First-principles data

1. single Mn atom adsorbed at an A-type, square-microfaceted step of Rh(111): transition-state theory on r²SCAN+rVV10 with PBEsol's prefactor (remark: this method missed its lab check on barriers; the slab's magnetism may be an artefact; only a scale, as the barrier is under 3 kT) rate per path of hopping on the terrace (250 °C) 1.9e+11 s⁻¹, rate per path of hopping on the terrace (400 °C) 3.2e+11 s⁻¹
2. a single Ni adatom at a B step (with a triangular microfacet) of Mg(0001): transition-state theory on RPBE with r²SCAN+rVV10's prefactor (remark: the same calculation in r2SCAN+rVV10 missed its lab check on barriers; the adatom is metastable, as it's lower once it enters or rearranges the surface) rate per path of hopping on the terrace (25 °C) 1.2e+11 s⁻¹
3. a single Pt adatom at a B step (with a triangular microfacet) of Zn(0001): transition-state theory on PBEsol (remark: the same calculation in r2SCAN+rVV10 missed its lab check on barriers; the prefactor is assumed, and may be tenfold off; only a scale, as the barrier is under 3 kT) rate per path of hopping on the terrace (25 °C) 2.7e+12 s⁻¹, rate per path of hopping on the terrace (100 °C) 4e+12 s⁻¹, rate per path of hopping on the terrace (250 °C) 6.8e+12 s⁻¹, rate per path of hopping on the terrace (400 °C) 9.8e+12 s⁻¹
4. single In adatom at a close-packed step on vicinal Ir(100): transition-state theory on r²SCAN+rVV10 (remark: this method missed its lab check on barriers) rate per path of hopping on the terrace (25 °C) 190 s⁻¹, rate per path of hopping on the terrace (100 °C) 22000 s⁻¹, rate per path of hopping on the terrace (250 °C) 5.1e+06 s⁻¹, rate per path of hopping on the terrace (400 °C) 1e+08 s⁻¹